Computed values

## Ga1 Ru3 (Fm-3m, No. 225)
r²SCAN results
lowest optical-branch frequency at the BZ center (negative for an imaginary mode): 163.9 cm⁻¹

## gallium niobate (I-4, No. 82), -1% uniaxial strain along [110]
GGA-PBEsol results
lowest optical-branch frequency at the BZ center (negative for an imaginary mode): 18.49 cm⁻¹
ε∞ (isotropic average): 2.462
directionally averaged long-wavelength refractive index: 1.569

## Ga2 O7 Si2 (C2/m, No. 12)
r2SCAN+D3(BJ) results
lowest optical-branch frequency at the BZ center (negative for an imaginary mode): 98.17 cm⁻¹
ε∞ (isotropic average): 3.214
directionally averaged long-wavelength refractive index: 1.793

## Mo2 Ni1 Rh1 (Pmmm, No. 47)
LDA results
lowest optical-branch frequency at the BZ center (negative for an imaginary mode): 132.6 cm⁻¹